crystal  space group  theory  formation energy [eV/atom]  experimental value
barium fluoride  #36  r²SCAN+rVV10  -4.15  BaF2 (Fm-3m): formation enthalpy -1207.6 kJ/mol (298 K)
Mg3Au  #136  r²SCAN  -0.35  -
NiFe3S6  #8  r²SCAN  -0.41  -
FeTiOsO6  P312  r²SCAN+U  -1.99  -
germania  #12  HSE06  -1.57  GeO2 (amorphous): formation enthalpy -1.855 eV/atom (298 K, glass)
CsCrF3  #127  r²SCAN+U  -2.87  -
cubic barium chloride  -  r²SCAN0  -3.02  BaCl2 (Pnma): formation enthalpy -860 kJ/mol (standard enthalpy, from Born-Haber cycle data)
potassium tetrafluoroferrate(III)  #160  r²SCAN  -2.79  -
Na11Ni4Te3O19  P1  r²SCAN+U  -1.62  -
ThTi2N4  #62  r²SCAN  -1.67  -
NiFeO(PO4)  #15  r²SCAN+U  -1.99  -
Sr2CrRuO6  #36  r²SCAN+U  -2.44  -
BaMn3O4  #186  r²SCAN+U  -2.13  -
manganese(II) sulfate  #20  r²SCAN+U  -1.79  MnSO4 (Cmcm): formation enthalpy -1064 kJ/mol (298 K)
Rb2LuYO4  #51  r²SCAN  -2.95  -
RbKCuBr4  #4  r²SCAN+rVV10  -1.28  -